rhombohedral ordered W$_{0.75}$Mo$_{0.25}$ (R$\bar{3}$m), +2% biaxial strain parallel to (0001) by r2SCAN => density of states within about 0.2 eV of the Fermi energy 0.442 states/eV per atom, average band velocity magnitude at E$_F$ 7.881 10⁵ m/s, strain energy per atom 20.66 meV atom⁻¹, mean biaxial stress (tension positive) 10.13 GPa